Computed values

Formula	System	Theory	Remark	Quadrupole coupling C_Q of ⁶⁷Zn [MHz]
low-density amorphous InGaZnO4 (5.53 g/cm³)	Zn atom (bonded to 5 O at 1.93 to 2.27 Å), defect-free, quenched sample 8	LAK on r2SCAN geometries	such values missed their lab check; a learned potential made the glass	-15.5